First-principles data

We ran MACE-MPA-0+D3(BJ) (machine-learned potential) on La$_{3}$Sc$_{2}$N$_{5}$ [C2/m] and found that its formation energy is -1.59 eV per atom.